Calculated properties

1. RbBiSe<sub>2</sub> (R-3m): PBEsol mean electron mass 0.17 electron masses
2. YV<sub>2</sub>Sn<sub>2</sub> (I4/mmm): r2SCAN density 6.838 g/cm³, mean distance to the nearest neighbour 2.784 Å, lattice constant a 4.042 Å, lattice constant c 12.73 Å, mean distance from the Sn site to its 5 nearest neighbours 2.713 Å
3. BeZn<sub>2</sub>STe<sub>2</sub> (P6<sub>3</sub>mc), -1.5% biaxial strain in the (11-20) plane: r2SCAN energy relative to the unstrained cell 4.123 meV/atom, mean in-plane stress, positive in tension -1.880 GPa
4. CoAgTe4 (P2/m), at 1 GPa: SevenNet-l3i5 (machine-learned potential) lowest optical phonon at the zone centre (negative if imaginary) 47.56 cm⁻¹